Calculations on orthorhombic La$_{2}$AlSi (Pmc2$_{1}$, orthorhombic) with MACE-MPA-0 (machine-learned potential) yield a bulk modulus B of 48 GPa.